Computed values

Formula & Space group & Theory & Minimum pitch between two waveguides at 532 nm [nm] \\
\hline
orthorhombic ordered Sc$_{0.5}$Ga$_{0.5}$N & Pna2$_{1}$, no. 33 & MPB, on r²SCAN with the gap of HSE06 & 664 \\
Zr3TaO3NS4 & P21 & MPB, on r²SCAN with the gap of HSE06 & 483 \\